Calculated properties

gaseous Ir(CO)(PMe3), name: carbonyl(trimethylphosphine)iridium by ωB97M-V//ωB97X-D3(BJ) (remark: not checked against measurements; unsure, as CCSD(T) disagrees; includes a large, rough spin-orbit shift) → EA_vert 0.12 eV, adiabatic electron affinity EA_ad 0.58 eV
gaseous WCl5(NiPr2), name: pentachloro(diisopropylamido)tungsten by ωB97M-V//ωB97X-D3(BJ) (remark: not checked against measurements; far from the other functionals) → EA_vert 3.70 eV, adiabatic electron affinity EA_ad 3.93 eV, vertical detachment energy (VDE) of the anion 4.07 eV
gaseous CrO2I2, name: diiododioxochromium by B2GP-PLYP-D3(BJ)//ωB97X-D3(BJ) (remark: not checked against measurements; the double hybrid and the other functionals disagree; spin-contaminated; this method's vertical and adiabatic electronic energies are in an impossible order, so at least one is poor; probably a little low, as the bonds to iodine come out too short) → EA_vert 1.33 eV
gaseous CrO2(OH)(OiPr), name: hydroxo(isopropoxo)dioxochromium by B2GP-PLYP-D3(BJ)//ωB97X-D3(BJ) (remark: not checked against measurements; the double hybrid and the other functionals disagree) → EA_vert 0.46 eV
gaseous MnCp(CO)(CNMe), name: carbonyl(cyclopentadienyl)(methyl isocyanide)manganese by ωB97M-V//ωB97X-D3(BJ) (remark: not checked against measurements; a ground state's spin is unsure; spin-contaminated) → EA_vert 0.05 eV, adiabatic electron affinity EA_ad 0.83 eV